DFT results

An O atom (neighbours Ga at 1.81 Å (which has 4 O), Ga at 1.83 Å (4 O), Zn at 2.08 Å (5 O); 2.68 Å from the defect) at an O vacancy (charge 0; the missing O was bonded to 3 Ga; nearest metals Ga at 1.6 Å, Ga at 1.7 Å, Ga at 2.3 Å, Ga at 3.2 Å and Ga at 3.3 Å) in non-crystalline Ga-Zn oxide of metal composition Ga:Zn = 5:1 (1 eV broadening, energy scale calibrated to ZnO's measured peak) was studied in r2SCAN with a full core hole (remark: not checked against measurements; a learned potential made the glass; includes a lasting rearrangement of the glass), where its O K-edge XANES peak height (absolute cross section, peak 1 of 4) equals 0.89 Mb, its oxygen K-edge photoabsorption cross section at peak 2 of 4 equals 0.71 Mb, its σ_abs at the 3rd of 4 O K-edge peaks equals 0.60 Mb and its O K-edge NEXAFS peak height (absolute cross section, 4th of 4 peaks) equals 0.49 Mb.
Within r2SCAN with half a core hole, an O atom (neighbours Ga at 1.90 Å (which has 4 O), Ga at 1.95 Å (4 O), Zn at 2.09 Å (4 O), In at 2.31 Å (4 O); 2.86 Å from the defect) at an O vacancy (charge +2; the missing O was bonded to 1 In and 2 Ga; nearest metals In at 2.1 Å, Ga at 2.6 Å, Ga at 2.6 Å, In at 3.3 Å and Zn at 3.4 Å) in amorphous InGaZnO4 of low density (5.53 g/cm³) (1 eV broadening, energy scale calibrated to ZnO's measured peak) (remark: not checked against measurements; a learned potential made the glass) is found to have an O K-edge XANES peak height (absolute cross section, peak 1 of 3) of 1.45 Mb, an oxygen K-edge photoabsorption cross section at peak 2 of 3 of 1.13 Mb and a σ_abs at the 3rd of 3 O K-edge peaks of 0.68 Mb.
An O atom (neighbours Ga at 1.93 Å (which has 4 O), Zn at 1.94 Å (4 O), Ga at 2.00 Å (3 O), Zn at 2.07 Å (4 O); 1.7 Å from the defect) at an O vacancy (charge 0; the missing O was bonded to 2 Ga and 1 Zn; nearest metals Ga at 1.4 Å, Zn at 1.8 Å, Ga at 2.0 Å, Zn at 3.1 Å and Zn at 3.2 Å) in non-crystalline Ga-Zn oxide of metal composition Ga:Zn = 1:1 (1 eV broadening, energy scale calibrated to ZnO's measured peak) was studied in r2SCAN with a full core hole (remark: not checked against measurements; a learned potential made the glass), where its O K-edge XANES peak height (absolute cross section, peak 1 of 3) equals 1.10 Mb, its oxygen K-edge photoabsorption cross section at peak 2 of 3 equals 1.11 Mb and its σ_abs at the 3rd of 3 O K-edge peaks equals 0.57 Mb.
Within r2SCAN with half a core hole, an O atom (neighbours Zn at 1.96 Å (which has 4 O), In at 2.04 Å (5 O), In at 2.13 Å (6 O)) in non-crystalline In-Zn oxide of metal composition In:Zn = 2:1 (defect-free, quenched sample 6, 1 eV broadening, energy scale calibrated to ZnO's measured peak) (remark: not checked against measurements; a learned potential made the glass) is found to have an O K-edge XANES peak height (absolute cross section, peak 1 of 3) of 0.96 Mb, an oxygen K-edge photoabsorption cross section at peak 2 of 3 of 1.18 Mb and a σ_abs at the 3rd of 3 O K-edge peaks of 0.44 Mb.